crystal	space group	theory	formation energy per atom [eV per atom]
Ca23ZnZr4O32	Amm2	r²SCAN0	-3.28